formula, space group, case, method, calculated minimum direct energy gap [eV]
TlHfS2Cl, P21/m, -1.5% uniaxial strain along [010], GW (G₀W₀@HSE06), 2.697
Te2P2Se, R-3m, lattice parameters set to Te2As2Se values, HSE06+D3, 0.911
Cd4Zn2S3Se3, P3m1, -, CAM-B3LYP, 4.314
ordered Mg0.25Zn0.75Se0.75Te0.25, P3m1, -, HSE06, 1.519